First-principles data

* bare TiN(100), H2 adsorbed on a full inhibitor layer of 1,3-dimethylimidazol-2-ylidene (bound by IMe → C5H7N2* + ½ H2; 3.4 per nm²), 1.78 nm² cell: transition-state theory on rev-vdW-DF2//r²SCAN+rVV10 (remark: r2SCAN+rVV10 missed its lab check on layers' densities and losses) log10 of the rate coefficient for molecular desorption in s⁻¹ at 350 °C 13.0, log10 of the rate coefficient for molecular desorption in s⁻¹ at 450 °C 13.0